Calculated properties

Pd₂PtMg (P4/mmm) by HSE06 => theoretical E_gap 0.0 eV